Simulation summary

compound & space group & system & theory & remark & energy of substitution [eV] \\
\hline
Al8MoW2 & C2/m & cadmium substitutional on aluminum (next to 7 Al and 5 W), 1 in every 24 substituted & optPBE-vdW & doubtful: it includes the strain energy of another functional's geometry & 1.93 \\
Al2Ti5Zn & C2/m & lead substitutional on aluminum, 1 in every 8 substituted & vdW-DF2 & doubtful: it includes the strain energy of another functional's geometry & 2.04 \\
Ta2RuCo5 & Cmmm & Ni substituting for Ru, 1 in 4 & MS-B86bl & doubtful: it includes the strain energy of another functional's geometry & -0.30 \\
Al2As4Ga5Sb3 & Cm & tellurium substitutional on arsenic (site 4 of 4), 1 in every 12 substituted & PBEsol & doubtful & 0.57 \\
AlNiS7Y3 & P6_3 & arsenic substitutional on sulfur (site 3 of 3), 1 in every 14 substituted & PET-OMat-S (machine-learned potential) & - & 1.66 \\
GeSi7 & P2/c & As substituting for Ge, 1 in 4 & MS-PBEl & doubtful: it includes the strain energy of another functional's geometry & 0.55 \\
cubic inverse perovskite Ba3NSn & - & germanium substitutional on tin, 1 in every 8 substituted & HSE06 & - & 0.71 \\
S7SeSn3Ti & R3m & bismuth substitutional on tin, 1 in every 6 substituted & r2SCAN & - & 1.11 \\